Computed values

* cyclo[CH(O)CHCHCHCHCH]* decomposition to C₆H₆* and adsorbed atomic oxygen on the (211) surface of rhodium: rev-vdW-DF2 oxygen-carbon distance in the activated complex (bond being broken) 1.85 Å, modulus of the imaginary harmonic frequency of the transition structure on a rigid slab 433 cm-1, total net Bader charge of the adsorbed species in the TS geometry -0.69 e, E_ZPE(TS) − E_ZPE(IS) -0.04 eV
* COOH* → COH* + O* on Ir(211): rev-vdW-DF2 oxygen-carbon distance in the activated complex (bond being broken) 1.95 Å, modulus of the imaginary harmonic frequency of the transition structure on a rigid slab 402 cm-1, total net Bader charge of the adsorbed species in the TS geometry -0.70 e, E_ZPE(TS) − E_ZPE(IS) -0.08 eV